{"formula": "ZrTiSe2Te2", "sg": "P-3m1", "xc": "r2SCAN+D3(BJ)", "density of states within about 0.2 eV of the Fermi energy [states/eV per atom]": 0.259}
{"formula": "Li2MnCl4", "sg": "I-4", "case": "spins 120° spiral", "xc": "PBEsol+U", "magnetization M [μ_B/atom]": 0.00}